At the r2SCAN meta-GGA level, sodium tungstate (Na2WO4) in No. 227 shows a mean electron mass of 8.40 electron masses.

At the r²SCAN+rVV10 level, K2NdP2S7 in No. 14 shows a mean electron mass of 1.30 electron masses.